rutile TiO2 (#136), osmium substitutional on titanium, charge -1, spin 1/2, about C2h symmetry, nucleus: Ti with 6 O at 1.87 to 2.05 Å, 2.84 Å from the atom with the most spin, mean of 2 alike / hybrid DFT (HSE06) (remark: hardly checked against measurements for such a metal) / ⁴⁷Ti hyperfine matrix eigenvalue with the smallest absolute value: -0.02 MHz / principal titanium-47 hyperfine parameter of intermediate magnitude: -0.45 MHz / ⁴⁷Ti principal hyperfine coupling constant (largest in magnitude): -1.04 MHz / core-polarization (CP) term of the ⁴⁷Ti contact hyperfine interaction: -0.53 MHz